{"compound": "CsHgBrCl2", "space_group": "P21/m", "method": "PBEsol+D3(BJ)", "conduction-band effective mass [m_e]": 0.67}
{"compound": "CaN6", "space_group": "P21/m", "method": "SCAN+rVV10", "conduction-band effective mass [m_e]": 1.21}
{"compound": "MgAl2TiO6", "space_group": "R3", "method": "GGA-PBEsol", "remark": "doubtful", "conduction-band effective mass [m_e]": 4.03}
{"compound": "Rb2NaTcO4", "space_group": "I-4", "method": "GGA-PBEsol", "conduction-band effective mass [m_e]": 1.48}
{"compound": "KIrSe2", "space_group": "R-3m", "method": "LDA", "conduction-band effective mass [m_e]": 0.29}
{"compound": "InGaSSe", "space_group": "R3m", "method": "r2SCAN+D3(BJ)", "conduction-band effective mass [m_e]": 0.17}
{"compound": "Na2HgBr3Cl", "space_group": "Amm2", "method": "LDA", "conduction-band effective mass [m_e]": 0.35}
{"compound": "Tl2MgF4", "space_group": "I4/mmm", "method": "EV93", "conduction-band effective mass [m_e]": 0.46}
{"compound": "Ba2ZrSnO6", "space_group": "P4/mmm", "method": "GGA-PBEsol", "conduction-band effective mass [m_e]": 0.31}
{"compound": "MgCdZn2SeS3", "space_group": "Cm", "method": "r2SCAN+D3(BJ)-ATM", "conduction-band effective mass [m_e]": 0.20}
{"compound": "Li3TaSSe3", "space_group": "R3m", "method": "GGA-PBEsol", "remark": "doubtful", "conduction-band effective mass [m_e]": 1.64}
{"compound": "Ca2TlIO6", "space_group": "R3", "method": "HSE", "conduction-band effective mass [m_e]": 0.92}